| Formula | Symmetry | Case | Method | Result |
|---|---|---|---|---|
| orthorhombic MgY2NiAg | Cmmm | biaxial ε∥ = +1.5%, (100) plane | BLYP | volume 24 Å³/atom |
| trigonal TiSi2TaC4 | P3m1 | biaxial ε∥ = +0.8%, (11-20) plane | PBE | density of states within about 0.2 eV of the Fermi level 0.288 states/eV per atom; energy relative to the unstrained cell 1.754 meV/atom; mean in-plane stress, positive in tension 3.116 GPa |